{"formula": "CaPb₃ contact to AlGaAs₂(110)", "xc": "r2SCAN", "specific interfacial energy [J/m²]": 0.26}
{"formula": "Yb on ZnSe(001)", "xc": "r2SCAN", "specific interfacial energy [J/m²]": -3.51}
{"formula": "PtSn₂ contact to GaN(10-10)", "xc": "r2SCAN", "specific interfacial energy [J/m²]": 1.38}
{"formula": "YPb₃ contact to ZnO(000-1)", "xc": "r2SCAN", "specific interfacial energy [J/m²]": -2.01}
{"formula": "TaN contact to AlGaSb₂(001)", "xc": "r2SCAN", "specific interfacial energy [J/m²]": 0.86}
{"formula": "Fe₂As contact to ZnO(0001)", "xc": "r2SCAN", "specific interfacial energy [J/m²]": 1.23}
{"formula": "TaN contact to diamond(110)", "xc": "r2SCAN", "specific interfacial energy [J/m²]": 4.32}
{"formula": "NbIr contact to 4H-SiC(000-1)", "xc": "r2SCAN", "specific interfacial energy [J/m²]": 1.00}
{"formula": "RhSi on AlGaN2(0001)", "xc": "r2SCAN", "specific interfacial energy [J/m²]": 1.27}
{"formula": "NbN on Ge(001)", "xc": "r2SCAN", "specific interfacial energy [J/m²]": 1.56}
{"formula": "NbAl₃ contact to Ga₂AsSb(001)", "xc": "r2SCAN", "specific interfacial energy [J/m²]": 1.45}
{"formula": "HfMo₂ contact to InGaP₂(110)", "xc": "r2SCAN", "specific interfacial energy [J/m²]": 0.36}